Simulation summary

formula; space group; method; remark; result
TaCrP; P-62m; r2SCAN; -; "Ta 5d orbital occupancy per atom 4.2; occupied Ta 5d band center relative to the Fermi level -3.40 eV; Cr 3d orbital occupancy per atom 5.3; occupied Cr 3d band center relative to the Fermi level -2.16 eV; P 3p orbital occupancy per atom 3.6; occupied P 3p band center relative to the Fermi level -5.64 eV"
Y2MgPd2; P4/mbm; r2SCAN; metallic, and in good metals electrons carry most of the heat; "Pugh's ductility index (B/G) 3.02; speed of longitudinal sound waves 4.34 km s⁻¹; transverse wave speed c_T 2.08 km s⁻¹; average sound velocity 2.34 km s⁻¹; characteristic Debye temperature Θ 247 K; minimum lattice thermal conductivity κ_min 0.60 W m⁻¹ K⁻¹"
perovskite CdVO3; Pnma; r2SCAN+U shifted to the HSE06 gap; -; "theoretical E_onset − E_g 0.07 eV; direct absorption onset at α = 10 μm⁻¹ 2.71 eV; direct absorption coefficient at 589 nm 5.3 per μm; theoretical maximum power conversion efficiency of a 0.5 μm thick solar cell from direct absorption 22.6 %"
Ba3RhIn2; C2/c; r2SCAN; -; "EFG tensor eigenvalue V_zz for Rh -15.8 ×10²¹ V/m²; EFG asymmetry parameter η at the Rh site 0.06; EFG tensor eigenvalue V_zz for In -16.1 ×10²¹ V/m²; EFG asymmetry parameter η at the In site 0.40; magnitude of C_Q(In) 301 MHz; highest In NQR frequency 49.5 MHz"